First-principles data

## V₂HfSr₃O₉ (P3̄m1), Cr(V), substitution level 1/4
PBEsol+DMFT results
maximum PM-phase persistent d-shell moment: 2.859 μB
largest unscreened (instantaneous) d-shell local moment: 3.039 μB

## MoW₃N₄ (Pmn2₁)
PET-OMat-S (machine-learned potential) results
polycrystalline shear modulus in the Voigt-Reuss-Hill approximation: 135.0 GPa
Hill-averaged Young's modulus: 359.7 GPa
Poisson's ratio (Voigt–Reuss–Hill average): 0.332
longitudinal wave speed c_L in a polycrystal: 6.155 km s⁻¹
isotropic aggregate V_S: 3.087 km s⁻¹
Debye temperature from elastic constants: 473.7 K

## C14 Ru₂Y(101̄0) surface, 13.5 Å thick film
HSE06 hybrid DFT results
calculated electronic band gap: 0.00 eV
experiment: bulk Ru2Y (C14, P63/mmc): band gap 0 eV (a metal, no gap)

## L12 Pt₃Mn
PBEsol+DMFT results
maximum PM-phase persistent d-shell moment: 3.960 μB
largest unscreened (instantaneous) d-shell local moment: 4.066 μB

## SnGe3 (R-3m)
optB88-vdW results
density of electronic states g(E) within roughly 0.4 eV on either side of the Fermi level: 0.083 states/eV per atom

## Ga₆InAlTe₄Se₄ (P1)
r²SCAN+D3(BJ) results
volume: 28.2 Å3/atom

## Bi₂Sb₄Se₃Te₆ (Cm), 2D form, 1L nanosheet
HSE06+D3(BJ) results
calculated direct gap E_g,dir: 1.302 eV
hole effective mass m_h* harmonically averaged over directions: 0.271 m_0

## TaYGe (I4/mmm)
r²SCAN+SOC results
density of electronic states g(E) within roughly 0.4 eV on either side of the Fermi level: 0.809 states/eV per atom